First-principles data

a-InGaZnO$_4$ at a low density of 5.24 g/cm³, O atom (bonded to 1 In and 2 Ga; 3.39 Å from the defect) at an O vacancy (charge +2; the missing O was bonded to 2 Ga and 1 Zn; nearest metals Zn at 2.3 Å, Ga at 2.5 Å, Ga at 2.7 Å, In at 3.3 Å and Ga at 3.8 Å); LAK on r2SCAN geometries (remark: such values missed their lab check; a learned potential made the glass; includes a lasting rearrangement of the glass); ¹⁷O quadrupolar coupling constant C_Q 3.40 MHz
(-111)-oriented monoclinic HfO$_2$ after surface hydroxylation (2.3 × 10¹⁴ terminal and 2.3 × 10¹⁴ bridging OH groups/cm²), surface O atom (bonded to H and 2 Hf, and to Mo of the adsorbate; donating an H bond to O; 0.5 Å below the adsorbate-free surface's top heavy atom) beside the adsorbed product of the step Mo(CO)6 → Mo(CO)5* + CO, coverage 0.76 per nm²; PBEsol ΔSCF on r2SCAN+rVV10 geometries (remark: its lab check passed, but had no case like this; the product may have lower forms); O 1s BE (vs. E$_{vac}$ of the adsorbate-free surface, one-point calibration to experiment) 536.56 eV; O 1s BE shift from the substrate signal 1.21 eV
6-layer stack of H-MoTe2 in AbA BcB CaC AbA BcB CaC stacking, sites lettered from the bottom, anions in capitals; rev-vdW-DF2 with spin-orbit coupling (remark: not checked against measurements); contribution of layer 6 from the bottom to the valence band maximum 98 %; conduction band minimum at 0.63 of the way along Γ–K relative to the top vacuum level -4.352 eV; proportion of the conduction-band-edge state localised in layer 1 from the bottom 29 %; proportion of the conduction-band-edge state localised in layer 2 from the bottom 40 %; proportion of the conduction-band-edge state localised in layer 3 from the bottom 22 %; proportion of the conduction-band-edge state localised in layer 4 from the bottom 7 %
amorphous Si$_2$N$_2$O slab bearing NH$_2$ (1.7 nm⁻²), OH (3.4 nm⁻²) and NH (3.4 nm⁻²), (dimethylamino)trimethylsilane adsorbed, 1.18 nm² cell; r2SCAN+rVV10 (remark: not checked against measurements; one patch of a glass that a learned potential made; the slab has a lower form); non-dissociative adsorption energy (negative if bound) -0.81 eV
CNH$_2$* dissociation into NH$_2$* and C* on Ru(10-15); r2SCAN+rVV10//rev-vdW-DF2 (remark: not checked against measurements); reaction energy relative to isolated adsorbed species, without coadsorbate interactions -0.71 eV
gas-phase reaction Sr(C5Me5)2 + NH3 → Sr(C5Me5)(NH2) + C5Me5H; PBE0-D3(BJ) (remark: not checked against measurements; the saddle lies below the separated products; the barrier from the reactants' complex may be much higher); apparent enthalpy barrier of the single step at 298 K, relative to infinitely separated reactants 57.4 kJ/mol; ΔS$_{act}$ at 298 K, 1 bar (one step, reactants at infinite separation) -153 J/(mol K)
Y in place of Zr paired with a vacancy of O at the 180° domain wall on (100) in polar orthorhombic (Pca21) ZrO2, with the tetragonal pattern reversed and the polar layers in register, charge +1, defect at (0, 0, 0) and (0.25, -0.25, -0.25) of the non-polar parent's cell, 3-fold O site, one defect per 51 Å² of wall; HSE06 on r2SCAN+rVV10 geometries (remark: not checked against measurements; the wall slides freely from some places; the wall is held partway through a step, so it depends on the defects' spacing; uncorrected for its images' field, which can attract the wall); defect–wall interaction energy, with attraction counted as positive 0.968 eV
Zr at the coincidence interface of Cu(111) with two sheets of graphene, substituting on the most compressed Cu site, one solute atom per 0.66 nm², matched at 12:13 surface cells, rotated by 16.1°, graphene strained by -1.5% and -1.5%; r2SCAN+rVV10 (remark: not checked against measurements; an idealized interface, with no sites tried inside the graphene); segregation energy ΔE$_{seg}$ from a bulk Cu substitutional site (negative if bound) -0.10 eV
Al(CH$_3$)* + H* → Al* + CH$_4$* on the W(110) surface; r2SCAN+rVV10//rev-vdW-DF2 (remark: the same calculation in rev-vdW-DF2 missed its lab check); barrier height from the separately adsorbed reactants 2.10 eV
SiH$_4$ surface species on NiSi(010) with Ni and Si in the outermost layer (axis lengths b < a < c); rev-vdW-DF2 (remark: some starts fell apart, so it may be short-lived); minimum bond length from adsorbed-species silicon to surface nickel 2.31 Å; minimum bond length from adsorbed-species hydrogen to surface nickel 1.60 Å; longest Si–H bond in the adsorbed species 1.70 Å
ferroelectric LiNbO$_3$ in R3c, $\mathrm{Mo_{Li}}$; DFT (r2SCAN); d$_{NN}$(Mo–O) at q = +5 1.82 Å; Δr(Mo) from the lattice site, q = +5 0.05 Å; d$_{NN}$(Mo–O) at q = +4 1.81 Å; Δr(Mo) from the lattice site, q = +4 0.09 Å; d$_{NN}$(Mo–O) at q = +3 1.93 Å; Δr(Mo) from the lattice site, q = +3 0.11 Å
surface reaction CH$_2$CHCH$_2$* + O* ⟶ CH$_2$CHCH* + OH* on the Rh(211) slab; optB88-vdW//rev-vdW-DF2 (remark: not checked against measurements); reaction energy relative to isolated adsorbed species, without coadsorbate interactions 0.23 eV